First-principles data

formula & space group & case & functional & result \\
\hline
Al$_2$Ge$_2$O$_7$ & C2/c & (001) slab, film thickness 13.7 Å & GGA-PBEsol & average nearest-neighbor distance ⟨d$_{NN}$⟩ 1.749 Å; separation of the film's two opposite outermost atomic planes 12.12 Å; min. internuclear distance 1.710 Å \\
Mg$_4$SeTe$_3$ & Cm & (010) slab, film thickness 4.5 Å & GGA-PBE & EA 3.08 eV \\